DFT results

- TmScO2Se (No. 11): DFT (r2SCAN) formation energy -3.37 eV/atom